Calculated properties

BaRuRhP2 (space group I-4m2) was studied in DFT-r2SCAN, where its resistivity ρ at 300 K equals 26.6 uOhm cm.
Rh3PtSr2 (space group No. 166) was studied in DFT-r2SCAN, where its resistivity ρ at 300 K equals 28.9 uOhm cm.
Within DFT-r2SCAN, V2ZrHf3N6 (space group No. 187) is found to have a resistivity ρ at 300 K of 110.7 uOhm cm.
MgSr2Ba (space group No. 225) was studied in DFT-PBEsol (remark: doubtful: two programs disagree under PBEsol), where its resistivity ρ at 300 K equals 66.9 uOhm cm.
PtTi3B4 (space group No. 47) (with the lattice vectors of V3PtB4) was studied in DFT-PBEsol, where its resistivity ρ at 300 K equals 36.7 uOhm cm.
Ag2Pt3Sr (space group No. 191) was studied in DFT-PBEsol, where its resistivity ρ at 300 K equals 15.4 uOhm cm.
Within DFT-PBEsol, WZrSi (space group No. 46) is found to have a resistivity ρ at 300 K of 44.4 uOhm cm.
AlGaZn2Ca (space group No. 119) was studied in DFT-PBEsol, where its resistivity ρ at 300 K equals 10.1 uOhm cm.
Within DFT-PBEsol, NiHfC (space group No. 189) (remark: doubtful) is found to have a resistivity ρ at 300 K of 90.9 uOhm cm.
Within DFT-PBEsol, LaRhGa5 (space group P4/mmm) is found to have a resistivity ρ at 300 K of 18.7 uOhm cm.
Within DFT-PBEsol, AlAg3 (space group No. 65) is found to have a resistivity ρ at 300 K of 6.1 uOhm cm. Experimentally, AlAg3 (P4332) has a resistivity of 36.4 μΩ cm (298 K, printed as conductivity).
VTa2W3 (space group P4/mmm) was studied in DFT-PBEsol, where its resistivity ρ at 300 K equals 7.3 uOhm cm.
Ag (+3% biaxial strain parallel to (111), zero out-of-plane strain) was studied in DFT-PBEsol, where its resistivity ρ at 300 K equals 2.1 uOhm cm. Experiment gives unstrained Ag (cubic, Fm-3m) a resistivity of 1.59 μΩ cm (293 K).
ZnCuIrSr (space group No. 160) was studied in DFT-r2SCAN, where its resistivity ρ at 300 K equals 17.9 uOhm cm.
NiRhV6 (space group No. 200) was studied in DFT-PBEsol, where its resistivity ρ at 300 K equals 71.0 uOhm cm.
CuTiZr2 (space group No. 123) was studied in DFT-PBEsol, where its resistivity ρ at 300 K equals 38.7 uOhm cm.
Within DFT-PBEsol, PdMoZr2 (space group No. 225) is found to have a resistivity ρ at 300 K of 11.5 uOhm cm.
Within DFT-PBEsol, AlMoNbTi (space group No. 99) is found to have a resistivity ρ at 300 K of 23.4 uOhm cm.
Cu3Ti3SiGe2 (space group No. 189) was studied in DFT-PBEsol, where its resistivity ρ at 300 K equals 101.7 uOhm cm.
Within DFT-PBEsol, GaZnPt (space group No. 189) is found to have a resistivity ρ at 300 K of 18.0 uOhm cm.
AuTa4SiC2 (space group No. 187) was studied in DFT-r2SCAN, where its resistivity ρ at 300 K equals 40.4 uOhm cm.
Cu2Nb (space group No. 139) was studied in DFT-PBEsol, where its resistivity ρ at 300 K equals 15.6 uOhm cm.
SnBa4P (space group No. 123) was studied in DFT-PBEsol (remark: doubtful), where its resistivity ρ at 300 K equals 84.0 uOhm cm.
GaCoSr (space group No. 129) was studied in DFT-PBEsol (remark: doubtful), where its resistivity ρ at 300 K equals 39.3 uOhm cm.
Within DFT-r2SCAN, TaZr2W3C3 (space group P3m1) is found to have a resistivity ρ at 300 K of 45.2 uOhm cm.
GaPdLa (space group No. 12) was studied in DFT-r2SCAN, where its resistivity ρ at 300 K equals 54.3 uOhm cm.
Within DFT-PBEsol, Nb2PtAl3 (space group P63/mmc) is found to have a resistivity ρ at 300 K of 17.1 uOhm cm.
Within DFT-PBEsol, AgZr5 (space group No. 123) is found to have a resistivity ρ at 300 K of 70.9 uOhm cm.
Within DFT-r2SCAN, TiSiTa2C4 (space group P2/m) is found to have a resistivity ρ at 300 K of 24.6 uOhm cm.
Ga2Ni2Ge (space group No. 164) was studied in DFT-PBEsol, where its resistivity ρ at 300 K equals 10.3 uOhm cm.
Within DFT-PBEsol, Sn2In2AuSb (space group No. 166) is found to have a resistivity ρ at 300 K of 20.4 uOhm cm.
MoW2Ta3 (space group No. 156) was studied in DFT-PBEsol, where its resistivity ρ at 300 K equals 6.9 uOhm cm.